{"compound": "Cl-terminated Si(111) with one Cl per top-layer Si atom", "system": "etch step Cl(g) → Cl (on the site's own Si), with the surface's Si-Si and Si-Si (the named bond) parted (the first reaction of Cl• near the Si-Si back bond of (*Si)2SiCl2; once the site has reacted with 1 Cl2), simulation cell with a 1.15 nm² cross-section parallel to the surface", "method": "rev-vdW-DF2//r²SCAN+rVV10", "remark": "r2SCAN+rVV10 missed its lab check on barriers; an adsorbed atom starts beneath the surface; another bond may react more easily; includes the strain of a crowded layer; semilocal DFT tends to lower or remove radicals' barriers", "activation barrier relative to the adsorbed state [eV]": 0.17}
{"compound": "perovskite cell of 4 SrTiO₃ units with 3 of its strontium atoms replaced by barium", "system": "lowest arrangement found, (001) film clamped to the lattice of SrVO3, space group P4mm, pseudocubic axes a ≤ b, single domain at 0 K and fixed strain", "method": "DFT (LDA)", "remark": "the same calculation in r2SCAN+rVV10 missed its lab check; functionals give different forms of the perovskite cell; for one orientation of the dopants; the cell is polar, so this may be a frozen ferroelectric's response; omits the quantum motion that keeps real SrTiO3 non-polar", "average total (electronic + ionic) dielectric constant": 39.3, "static ε_r perpendicular to the film surface": 20.9, "static relative permittivity along the a axis": 48.6, "b-axis static dielectric constant": 48.6, "static relative permittivity along the c axis": 20.9}
{"compound": "single interstitial K atom in a-AlN", "system": "charge q = +1, average of all cells", "method": "HSE06 on r²SCAN geometries", "remark": "not checked against measurements; a learned potential made the glass; a lower path may be missing", "activation barrier for moving 10 Å from the ground-state site [eV]": 4.44}
{"compound": "the reaction Al(CH3)Cl2* → AlCl2* + CH3* on Al-terminated Al3Ta(110)", "method": "RPBE//rev-vdW-DF2", "remark": "the saddle has no imaginary mode on a rigid slab", "activation barrier relative to the adsorbed reactant [eV]": 0.85, "E_TS − E(gas-phase reactant) [eV]": -0.30}
{"compound": "Ir thermal ALD (Ir(MeCp)(CHD)/purge/O₂/purge/NH₃/purge) on Ir(111)", "system": "doses: 10 Pa for 2 s then 100 Pa for 10 s then 100 Pa for 10 s, with 5 s purges, chd: 1,3-cyclohexadiene", "method": "a mean-field microkinetic model on optB88-vdW//rev-vdW-DF2 (worse than guessing on published processes)", "remark": "this model missed its lab check; the model has no sink for the precursor's carbon, so any that stays limits growth; self-limited growth, with solid C favoured", "net per-cycle Ir growth at 100 °C [atoms/nm²]": 1.1}
{"compound": "H–I bond cleavage in adsorbed HI on Mo(111), leaving H* and I*", "method": "rev-vdW-DF2", "remark": "not checked against measurements", "ΔE_rxn (species adsorbed separately) [eV]": -2.42}
{"compound": "reaction Ru(C2H5)Cp(CO)2(g) + 8 O2(g) → Ru(s) + 9 CO2(g) + 5 H2(g)", "method": "RPBE//rev-vdW-DF2", "remark": "this method missed its lab check, putting depositions too far uphill", "ZPE-uncorrected reaction energy (electronic energies only) [eV]": -31.71, "ΔG_rxn (200 °C, each gas at 1 bar) [eV]": -34.88, "ΔG_rxn (300 °C, each gas at 1 bar) [eV]": -35.41, "ΔG_rxn (400 °C, each gas at 1 bar) [eV]": -35.95}
{"compound": "low-density a-InGaZnO₄ model with ρ = 5.24 g·cm⁻³", "system": "O atom (bonded to 2 In and 1 Zn; 3.55 Å from the defect) at interstitial H (charge -1; as a hydroxyl; nearest metals Ga at 2.5 Å, Zn at 2.5 Å, In at 2.7 Å, Zn at 3.0 Å and In at 3.1 Å)", "method": "DFT (r2SCAN)", "remark": "not checked against measurements; a learned potential made the glass; it may ionize in a larger cell; metals trap two of the electrons, and in HSE06 such forms are almost never as stable as charge +1; includes a lasting rearrangement of the glass; without the cell's charged background, about 0.2 eV higher per unit of positive charge; with the core hole its sign may differ", "initial-state contribution to the O 1s binding energy shift from the average over O atoms in the defect-free film [eV]": 0.08, "initial-state O 1s core-level binding energy shift relative to the same atom in the defect-free structure [eV]": -0.12}
{"compound": "4H-SiC", "space_group": "P6₃mc", "system": "Br-on-C substitution, polytype 4H, site C_h, q = +3, N_def = 1E20 cm^-3, carrier scattering excluded", "method": "HSE06 (partly with r²SCAN force constants) + T-matrix and Boltzmann transport", "remark": "the same calculation in r2SCAN missed its lab check on dopants that give free carriers; the defect's scattering is probably a little low; from a small supercell, whose images affect the defect strongly", "in-plane (⊥ c) lattice thermal conductivity at 300 K [W/(m·K)]": 180, "κ_ph(300 K) along c [W/(m·K)]": 158}
{"compound": "amorphous In-Ga-Zn oxide (In:Ga:Zn = 2:1:2)", "system": "O atom (bonded to 1 In, 1 Ga and 2 Zn; 3.67 Å from the defect) at interstitial H (charge +1; as a hydroxyl; nearest metals Zn at 2.4 Å, Zn at 2.5 Å, In at 2.8 Å, Ga at 3.0 Å and In at 3.1 Å)", "method": "DFT (r2SCAN)", "remark": "such values missed their lab check; a learned potential made the glass", "nuclear quadrupole coupling constant C_Q of ¹⁷O [MHz]": 2.30, "asymmetry η_Q of the quadrupole coupling tensor": 0.67}
{"compound": "amorphous In-Ga-Zn oxide (In:Ga:Zn = 1:1:2)", "system": "Zn atom (bonded to 4 O; to 3 O without the defect; 3.86 Å from the defect) at an O vacancy holding two H (charge 0; as two H on metals; the missing O was bonded to 1 In, 1 Ga and 2 Zn; nearest metals In at 1.9 Å, Zn at 2.4 Å, Zn at 2.4 Å, Ga at 2.7 Å and Zn at 3.4 Å)", "method": "HSE06 on r²SCAN geometries", "remark": "such values missed their lab check; a learned potential made the glass; includes a lasting rearrangement of the glass", "⁶⁷Zn quadrupole coupling C_Q (eQV_zz/h) [MHz]": 21.1}
{"compound": "aqueous cleavage of the Ge-N bond of Ge(OH)3-NHGeH3 (a cluster model of germanium oxynitride) by HF with H3O⁺", "system": "explicit solvation by 3 extra waters, 1 molar etchant in preassociated form, associative channel", "method": "r²SCAN-D4/SMD//B3LYP-D4", "remark": "this method missed its lab check; the change with temperature is unreliable", "log10(k_Eyring/s⁻¹) per bond at 80 °C with 1 mol/L pre-associated etchant": 4.4}
{"compound": "gas-phase reaction PbI4 → PbI3 + I", "method": "r²SCAN-D4//PBE0-D3(BJ)", "bond dissociation enthalpy, ΔH_298 [kJ/mol]": 135.5}
{"compound": "Chevrel-phase AgMo₆S₈", "system": "r²SCAN geometry", "method": "LAK + Boltzmann transport with a constant mean free path", "remark": "the same calculation in r2SCAN missed its lab check", "normal Hall coefficient at 295 K (low field along a, negative for n-type conduction) [×10⁻¹⁰ m³/C]": -0.352, "low-field ordinary Hall coeff. (295 K, B ∥ c, n-type negative) [×10⁻¹⁰ m³/C]": -0.669, "orientationally averaged weak-field ordinary Hall coefficient at 295 K [×10⁻¹⁰ m³/C]": -0.458}
{"compound": "rutile TiO₂", "system": "Fe-on-Ti substitution, charge +1, spin 3/2, about C2v symmetry, nucleus: Fe with 6 O at 1.77 to 2.04 Å, part of the defect and with the most spin", "method": "hybrid DFT (HSE06)", "remark": "this charge is never the stable one; the ground state is unsure", "site spin magnetisation (Voronoi-cell integration) [electrons]": 2.840, "s-projected spin magnetization within the atom's PAW sphere [electrons]": 0.015, "net p-electron spin within the atom's projector augmented-wave sphere [electrons]": 0.023, "d-orbital spin population in the atom's PAW sphere [electrons]": 2.781}
{"compound": "one As atom filling a monovacancy 4.3 Å beneath the Rh(111) surface", "method": "r²SCAN+rVV10 on rescaled rev-vdW-DF2 geometries", "remark": "the same calculation in rev-vdW-DF2 missed its lab check on pure metals; the slab may have a lower magnetic state", "substitutional incorporation energy (As source: gaseous AsH₃ minus 3/2 H₂, Rh sink: crystalline Rh) [eV]": -0.66}
{"compound": "reaction CClI₂(g) + e⁻ → CI₂⁺(g) + Cl⁻(g) + e⁻", "method": "CCSD(T)//ωB97X-D3(BJ)", "remark": "not checked against measurements", "thermochemical threshold at 0 K [eV]": 7.61}
{"compound": "hydrogen interstitial close to the amorphous HfO₂/amorphous SiO₂ interface", "system": "host a-SiO₂, depth from interface 2: 2.3 Å, bonded neighbors: 1 O at q = +1, 1 Si at q = -1, Fermi level: VBM of a-HfO₂, reservoir: H₂ molecules", "method": "hybrid DFT (HSE06)", "remark": "one site in one model; not converged with the cell's size; not checked against measurements", "formation energy of the -1 charge state [eV]": 3.98}
{"compound": "alpha-quartz SiO₂", "system": "pair made of a C-on-O substitution and interstitial Cu, charge +1, spin 1, about C1 symmetry, nucleus: O with 2 Si at 1.65 to 1.66 Å and 1 Cu at 2.11 Å, 3.56 Å from the atom with the most spin", "method": "hybrid DFT (HSE06)", "remark": "the ground state is unsure; the sign means little, as η is near 1", "¹⁷O NQCC [MHz]": -4.73, "asymmetry of the EFG tensor": 0.91}
{"compound": "Er-substituted m-phase Hf₀.₅Zr₀.₅O₂ (P21/c) with an Er cation fraction of 18.8% and a compensating O-vacancy fraction of 4.69%", "system": "0 GPa, Hf₁₃Zr₁₃Er₆O₆₁ quasirandom supercell, single configuration", "method": "DFT (LDA)", "remark": "not checked against measurements", "minimum pseudocubic lattice parameter [angstrom]": 5.134, "b_pc (a_pc ≤ b_pc ≤ c_pc) [angstrom]": 5.168, "max(a_pc, b_pc, c_pc) [angstrom]": 5.268}
{"compound": "Al1 P1", "space_group": "F4̄3m", "system": "H interstitial at the (111) intrinsic stacking fault, in the q = +1 charge state", "method": "DFT (r2SCAN)", "hydrogen Bader net charge at the most energetically favourable site within the fault [e]": -0.60, "shortest interatomic distance from H at its lowest-energy position in the fault [angstrom]": 1.426, "net atomic charge of H from Bader analysis, far from the fault [e]": -0.63, "d_NN(H) far from the fault [angstrom]": 1.427}
{"compound": "the gas-phase reaction AsH2(nPr) → AsH3 + propene", "method": "PBE0-D3(BJ)", "remark": "not checked against measurements", "one-step enthalpic barrier at 298 K [kJ/mol]": 252.6, "one-step activation entropy at 298 K and 1 bar [J/(mol K)]": 3}
{"compound": "In₂O₃ in the amorphous phase", "system": "O atom (neighbours In at 2.08 Å (which has 5 O), In at 2.18 Å (6 O), In at 2.20 Å (5 O)), defect-free, melt-quenched sample 1, broadened by 1 eV, energy scale aligned to the experimental peak of ZnO", "method": "LAK with a full core hole on r²SCAN geometries", "remark": "not checked against measurements; a learned potential made the glass", "O K-edge absorption intensity at the top of peak 1 of 2 (as a cross section) [Mb]": 1.08, "O K-edge XAS peak cross-section (peak 2 of 2) [Mb]": 0.56}
{"compound": "reaction HCl* → Cl* + H* on Al-terminated θ-CuAl2(001) precovered with 9.6 Cl per nm²", "system": "1.46 nm² of surface per periodic cell", "method": "optB88-vdW//rev-vdW-DF2", "remark": "the same calculation in rev-vdW-DF2 missed its lab check on clean surfaces' barriers; the layer has a lower arrangement that the search missed; the surface itself rearranges; may include a further rebuilding of the surface; any barrier to entering the layer is left out", "E_TS − E(gas-phase reactant) [eV]": 0.12}
{"compound": "β-Si₃N₄", "system": "Sb diffusing interstitially, path: the lowest for long-range travel along one line, charge +1", "method": "hybrid DFT (HSE06)", "remark": "not checked against measurements", "lowest principal value of the migration dipole tensor, P_saddle − ⟨P_ground⟩ with the ground state averaged over its orientations (positive when it dilates the lattice) [eV]": -1.2, "second-largest eigenvalue of the migration dipole tensor P_sad − ⟨P_gs⟩, ground state averaged over its orientations, positive sign for dilation [eV]": 0.3, "highest principal value of the activation elastic dipole tensor (saddle point minus orientation-averaged ground state, positive for expansion) [eV]": 0.3}
{"compound": "a free-standing (011) film of 3 cation layers cut from non-polar orthorhombic (Pbcn) Hf0.5Zr0.5O2", "system": "indexed on a 4.9 × 5.7 × 5.2 Å cell, Hf and Zr in alternate planes, bare", "method": "PBEsol on r²SCAN+rVV10 geometries", "remark": "not checked against measurements", "energy of the parent bulk crystal relative to the bulk monoclinic (P21/c) phase [meV per cation]": 146.2}
{"compound": "H interstitial in an amorphous In-Ga mixed oxide (In:Ga = 2:1 by moles of metal)", "system": "realization no. 4 of the 180-atom cell", "method": "DFT (r2SCAN)", "remark": "a learned potential made the glass; not checked against measurements", "average site energy over all O sites, referenced to the lowest-energy configuration found, q = +1 [eV]": 0.88, "standard deviation of the energy distribution over all O sites, +1 charge state [eV]": 0.43}
{"compound": "one Ir atom on free-standing graphene with a six-atom hole (one ring) whose 6 rim atoms are replaced by O", "method": "r²SCAN+rVV10", "remark": "this method missed its lab check; a lower state that displaces an atom of the sheet isn't counted", "binding energy at the global-minimum site with respect to the free atom, positive if bound [eV]": 2.15, "energy change on moving one Ir atom from the bulk to its most stable site [eV]": 5.43, "energy at the global minimum site vs. adatom on the pristine sheet [eV]": -0.96}
{"compound": "P42/nmc ZrO₂ containing 6.25 cation% Al, 3.12 cation% Ce and compensating vacancies on 1.56% of O sites", "system": "0 GPa, Zr₂₉Al₂CeO₆₃ quasirandom supercell, single configuration", "method": "r²SCAN+rVV10", "effective coordination number of O": 3.1, "average bond length of O [angstrom]": 2.116}
{"compound": "product complex of the gas-phase protolysis Ni(CH2CHCH2)Cp + HCl → NiCpCl + CH3CHCH2", "system": "2S+1 = 1", "method": "r²SCAN-D4//ωB97X-D3(BJ)", "remark": "not checked against measurements", "298 K enthalpy referenced to the isolated reactants [kJ/mol]": -97.9}
{"compound": "reaction cyclo[CH2CH2CH2CH2CH2]* → cyclo[CH2CH2CH2CH2CH]* + H* on Si-terminated TiSi(210) (axes b < c < a)", "method": "RPBE//rev-vdW-DF2", "E_TS − E(gas-phase reactant) [eV]": 1.54}
{"compound": "free pair of neutral vanadium and palladium atoms", "system": "lowest-lying state found, measured from the free-atom dissociation limit", "method": "scalar-relativistic CCSD(T)", "remark": "not checked against measurements; less sure, as one determinant describes the pair poorly", "potential energy of interaction with the atoms 1.8 Å apart [eV]": -0.150, "potential energy of interaction with the atoms 2 Å apart [eV]": -1.741}